Calculated properties

Compound	Space group	System	Functional	Energy relative to the unstrained cell [meV/atom]	Shear stress [GPa]
Ruddlesden-Popper Sr2TiO4	I4/mmm	+3% shear strain between [100] and [001]	mBEEF	2.836	2.213